DFT results

r2SCAN meta-GGA run on pyrite-type PtP2 (Pa-3) finished: electronic dielectric constant = 17.25, frequency of the lowest-lying optic mode at the zone centre = 129 1/cm, highest zone-centre vibrational frequency including the LO shift = 508 1/cm, Pekar factor 1/ε_∞ − 1/ε_0 = 0.0079
r2SCAN meta-GGA run on AlAgI4 (I-4) finished: electronic dielectric constant = 3.96
r2SCAN meta-GGA run on Ca2TlAsTe4 (Cm) finished: electronic dielectric constant = 13.52, frequency of the lowest-lying optic mode at the zone centre = 41 1/cm, highest zone-centre vibrational frequency including the LO shift = 198 1/cm
r2SCAN meta-GGA run on SrPbTe2O6 (Pm) finished: electronic dielectric constant = 4.46, frequency of the lowest-lying optic mode at the zone centre = 38 1/cm, highest zone-centre vibrational frequency including the LO shift = 755 1/cm, lowest principal static relative permittivity = 14.57
r2SCAN meta-GGA run on LuOF (P21/c) finished: electronic dielectric constant = 3.14, frequency of the lowest-lying optic mode at the zone centre = 72 1/cm, highest zone-centre vibrational frequency including the LO shift = 651 1/cm
r2SCAN meta-GGA run on alpha-Mg2P2O7 (P21/c) finished: electronic dielectric constant = 2.59, frequency of the lowest-lying optic mode at the zone centre = 75 1/cm, highest zone-centre vibrational frequency including the LO shift = 1255 1/cm
r2SCAN meta-GGA run on SnO (Pmc21) finished: electronic dielectric constant = 6.95
r2SCAN meta-GGA run on KNbB2O6 (R-3) finished: electronic dielectric constant = 3.48